Q: What does PET-OMat-S (machine-learned potential) give for Ag2HfSO6 (Fm-3m) (at 10 GPa)?
A: The average volume per atom is 10 Å³ per atom.